Simulation summary

HSE06 gives Gd4LuSc3O12 (P-1) (remark: doubtful: it includes the strain energy of another functional's geometry) an energy of mixing from GdScO3 and GdLuO3 in the Pnma structure of 6.161 meV/atom.